{"formula": "bare Mo(110) slab", "case": "one impact of a neutral 35 eV Ar atom, incident along the normal, aimed at a point 0.1 Å from the middle of the widest gap between the top atoms, on a line that passes 1.56 Å from Mo at the top and 1.72 Å from Mo at the top, slab at 0 K, depths below the host's highest atom, negative above it", "xc": "r2SCAN molecular dynamics", "remark": "one trajectory, not a mean", "E_kin of the projectile at 34.9 fs [eV]": 9.84, "E_kin of the projectile at 47.7 fs [eV]": 1.33, "E_kin of the projectile at 71 fs [eV]": 2.63, "E_kin of the projectile at 103.4 fs [eV]": 4.01, "E_kin of the projectile at 132.3 fs [eV]": 4.34, "E_kin of the projectile at 160.6 fs [eV]": 4.36}
{"formula": "reorganized amorphous Si3N4 network with fluorine and NH present", "case": "one impact of a neutral 25 eV Ne atom, incident along the normal, on a line that passes 1.77 Å from H 0.7 Å above the top and 1.30 Å from N at the top, slab at 0 K, depths below the host's highest atom, negative above it", "xc": "r2SCAN molecular dynamics", "remark": "one trajectory, not a mean; a learned potential made the glass", "E_kin of the projectile at 26.5 fs [eV]": 3.68, "E_kin of the projectile at 36.4 fs [eV]": 5.45, "E_kin of the projectile at 53.6 fs [eV]": 6.08, "E_kin of the projectile at 70.6 fs [eV]": 5.83, "E_kin of the projectile at 88.8 fs [eV]": 5.39, "E_kin of the projectile at 106.4 fs [eV]": 5.66}
{"formula": "amorphous SiO2 with 4.1 Si-CH3 per nm²", "case": "one impact of a neutral 25 eV Ar atom, incident along the normal, on a line that passes 0.98 Å from H 1.2 Å above the top and 1.54 Å from H 1.4 Å above the top, slab at 0 K, depths below the host's highest atom, negative above it", "xc": "r2SCAN molecular dynamics", "remark": "the total energy wasn't well conserved; one trajectory, not a mean; a learned potential made the glass", "E_kin of the projectile at 45.2 fs [eV]": 6.72, "E_kin of the projectile at 47.5 fs [eV]": 6.08, "E_kin of the projectile at 124 fs [eV]": 5.07, "E_kin of the projectile at 255.5 fs [eV]": 2.04, "E_kin of the projectile at 389.3 fs [eV]": 0.68, "E_kin of the projectile at 567.9 fs [eV]": 1.15}
{"formula": "reconstructed a-Al2O3 surface with F", "case": "one impact of a neutral 15 eV Ar atom, incident along the normal, aimed at a point 0.1 Å from the highest atom, which is F, on a line that passes 0.07 Å from F 1.3 Å above the top and 0.98 Å from Al at the top, slab at 0 K, at the moment of the greatest force on the projectile", "xc": "r2SCAN molecular dynamics", "remark": "the total energy wasn't well conserved; one trajectory, not a mean; a learned potential made the glass", "projectile's kinetic energy [eV]": 6.12}
{"formula": "dimerized Ge(100) (2×1) with a single Cl chemisorbed on every dimer atom", "case": "one impact of a neutral 50 eV Ar atom, incident along the normal, aimed at a point 0.1 Å from the middle of the widest gap between the top atoms, on a line that passes 0.09 Å from Ge 2.6 Å below the top and 1.91 Å from Ge 4.0 Å below the top, slab at 0 K, depths below the host's highest atom, negative above it", "xc": "r2SCAN molecular dynamics", "remark": "one trajectory, not a mean", "E_kin of the projectile at 0.8 fs [eV]": 50.03, "E_kin of the projectile at 5 fs [eV]": 49.96, "E_kin of the projectile at 9.2 fs [eV]": 49.64, "E_kin of the projectile at 13.4 fs [eV]": 49.11, "E_kin of the projectile at 17.6 fs [eV]": 48.90, "E_kin of the projectile at 21.9 fs [eV]": 49.18}
{"formula": "dimerized Si(100) (2×1) with a single Br chemisorbed on every dimer atom", "case": "one impact of a neutral 50 eV Ar atom, incident at 30° from the normal, on a line that passes 1.73 Å from Br 2.1 Å above the top and 1.54 Å from Si 1.2 Å below the top, slab at 0 K, depths below the host's highest atom, negative above it", "xc": "r2SCAN molecular dynamics", "remark": "one trajectory, not a mean", "E_kin of the projectile at 0.8 fs [eV]": 50.04, "E_kin of the projectile at 5 fs [eV]": 49.98, "E_kin of the projectile at 9.2 fs [eV]": 49.46, "E_kin of the projectile at 13.4 fs [eV]": 47.16, "E_kin of the projectile at 17.8 fs [eV]": 41.50, "E_kin of the projectile at 22.6 fs [eV]": 36.03}
{"formula": "hydroxylated monoclinic HfO2(-111), with 2.3 terminal OH, 2.3 bridging OH and 2.3 H2O per nm²", "case": "one impact of a neutral 25 eV Ar atom, incident along the normal, aimed at a point 0.1 Å from the highest Hf atom, on a line that passes 1.78 Å from O 1.0 Å below the top and 0.10 Å from Hf 2.1 Å below the top, slab at 0 K, depths below the host's highest atom, negative above it", "xc": "r2SCAN molecular dynamics", "remark": "the total energy wasn't well conserved; one trajectory, not a mean", "E_kin of the projectile at 39.8 fs [eV]": 9.45, "E_kin of the projectile at 48.8 fs [eV]": 10.74, "E_kin of the projectile at 57.8 fs [eV]": 10.89, "E_kin of the projectile at 66.8 fs [eV]": 10.90}